## tetragonal ScZr<sub>4</sub>Ru<sub>5</sub> (P4/mmm), (110) facet, 4.6 Å thick
vdW-DF-cx results
remark: doubtful: it includes the strain energy of another functional's geometry
surface energy σ: 2.43 J/m2

## tetragonal TaPdZn<sub>2</sub> (P4/mmm), (110) facet, 8.1 Å thick
SevenNet-0 (machine-learned potential) results
surface energy σ: 1.61 J/m2

## orthorhombic Ga<sub>3</sub>NP<sub>2</sub> (Imm2), (010) facet, 16.4 Å thick
r²SCAN results
surface energy σ: 0.91 J/m2

## MnPt2Zn8 (Immm), (010) surface, 10.5 Å film
r2SCAN+rVV10 results
remark: not the ground state
surface energy σ: 1.19 J/m2

## cubic Ba<sub>2</sub>ZnSn (Fm-3m), (110) facet, 5.8 Å thick
r²SCAN results
remark: doubtful: it includes the strain energy of another functional's geometry
surface energy σ: 0.47 J/m2

## Sr2Zn6Ga3 (P-62m), (10-10) surface, 13.3 Å film
BEEF-vdW results
remark: doubtful: it includes the strain energy of another functional's geometry
surface energy σ: 0.71 J/m2

## tetragonal CaCo<sub>4</sub>In<sub>6</sub> (I-42m), (001) facet, 14.3 Å thick
SevenNet-0 (machine-learned potential) results
surface energy σ: 0.80 J/m2

## cubic LiTaIrAl (F-43m), (110) facet, 15.1 Å thick
HSE06 results
remark: doubtful: it includes the strain energy of another functional's geometry
surface energy σ: 2.65 J/m2

## tetragonal WRu<sub>2</sub>Ga (P4/mmm), (110) facet, 8.4 Å thick
LDA results
remark: doubtful: it includes the strain energy of another functional's geometry
surface energy σ: 2.62 J/m2

## hexagonal Pd<sub>5</sub>AgSn<sub>3</sub> (P6<sub>3</sub>/mcm), (11-20) facet, 7.9 Å thick
LDA results
remark: doubtful: it includes the strain energy of another functional's geometry
surface energy σ: 1.56 J/m2

## Ti3Rh2Pd (P4/mmm), (101) surface, 11.2 Å film
rMS-RPBEl results
remark: doubtful: it includes the strain energy of another functional's geometry
surface energy σ: 2.10 J/m2

## tetragonal CdHg<sub>4</sub>Se<sub>4</sub>Te (I-4m2), (100) facet, 8.8 Å thick
SCAN+rVV10 results
remark: doubtful: it includes the strain energy of another functional's geometry
surface energy σ: 0.26 J/m2